At the r²SCAN level, Ba3ZnN2O (P4/mmm, No. 123) shows an average volume per atom of 22.1 Å³ per atom.